DFT results

We ran py-sc-fermi, on r2SCAN's energies with HSE06's band edges on Mg3ZnO4 (Cmmm) (put: acceptor, on: cation, density: 19, kelvin: 700, level: hse06-edges) and found that its base-10 logarithm of the hole carrier concentration per cubic centimeter at 700 K is 14.3 and its Fermi level relative to the VBM at 700 K is 1.04 eV.